[LAK on r2SCAN geometries] amorphous InGaZnO4 quenched at 270 K/ps, O atom (of those within 4 Å) whose 1s level changes most at an O vacancy (charge 0) (remark: such values missed their lab check; a learned potential made the glass; some sites may ionize in a larger cell; some sites aren't minima in HSE06; some sites include a lasting rearrangement of the glass): average magnitude of C_Q = e²qQ/h for ¹⁷O across 32 sites = 3.41 MHz, lower end of the range of ¹⁷O C_Q magnitudes across 32 sites = 1.22 MHz, maximum magnitude of the ¹⁷O quadrupolar coupling constant C_Q over 32 sites = 5.72 MHz, site-to-site variation in the absolute ¹⁷O quadrupole coupling constant C_Q (1σ, 32 sites) = 1.26 MHz, average absolute ¹⁷O quadrupole coupling constant C_Q for the 3 sites where O is bonded to 2 Ga and 1 Zn = 4.13 MHz, size of the quadrupole coupling C_Q of ¹⁷O (mean over the 3 sites where it's bonded to 2 In, 1 Ga and 1 Zn) = 2.35 MHz
[LAK on r2SCAN geometries] amorphous mixed oxide of indium, gallium and zinc in the atomic proportions 1:3:6, hydroxyl's O at interstitial H (charge +1) (remark: such values missed their lab check; a learned potential made the glass; some sites aren't minima in HSE06; some sites include a lasting rearrangement of the glass): average magnitude of C_Q = e²qQ/h for ¹⁷O across 15 sites = 5.60 MHz, lower end of the range of ¹⁷O C_Q magnitudes across 15 sites = 3.03 MHz, maximum magnitude of the ¹⁷O quadrupolar coupling constant C_Q over 15 sites = 7.47 MHz, site-to-site variation in the absolute ¹⁷O quadrupole coupling constant C_Q (1σ, 15 sites) = 1.44 MHz, average absolute ¹⁷O quadrupole coupling constant C_Q for the 3 sites where O is bonded to 1 Ga and 1 Zn = 6.65 MHz, average absolute ¹⁷O quadrupole coupling constant C_Q for the 3 sites where O is bonded to 1 In and 2 Zn = 4.73 MHz
[LAK on r2SCAN geometries] amorphous In-Ga-Zn oxide (In:Ga:Zn = 3:1:2), O atom (of those within 4 Å) whose 1s level changes most at an O vacancy holding one H (charge +1) (remark: such values missed their lab check; a learned potential made the glass; some sites aren't minima in HSE06; some sites include a lasting rearrangement of the glass): average magnitude of C_Q = e²qQ/h for ¹⁷O across 19 sites = 3.65 MHz, lower end of the range of ¹⁷O C_Q magnitudes across 19 sites = 1.16 MHz, maximum magnitude of the ¹⁷O quadrupolar coupling constant C_Q over 19 sites = 5.20 MHz, site-to-site variation in the absolute ¹⁷O quadrupole coupling constant C_Q (1σ, 19 sites) = 1.05 MHz
[HSE06 on r2SCAN geometries] amorphous mixed oxide of indium, gallium and zinc in the atomic proportions 1:1:2, O atom (of those within 4 Å) whose 1s level changes most at an O vacancy holding one H (charge -1; with two electrons trapped on metals) (remark: such values missed their lab check; a learned potential made the glass; most sites may ionize in a larger cell; most sites include a lasting rearrangement of the glass; most sites are probably less stable than at charge +1): average magnitude of C_Q = e²qQ/h for ¹⁷O across 13 sites = 3.80 MHz, lower end of the range of ¹⁷O C_Q magnitudes across 13 sites = 2.06 MHz, maximum magnitude of the ¹⁷O quadrupolar coupling constant C_Q over 13 sites = 5.60 MHz, site-to-site variation in the absolute ¹⁷O quadrupole coupling constant C_Q (1σ, 13 sites) = 1.20 MHz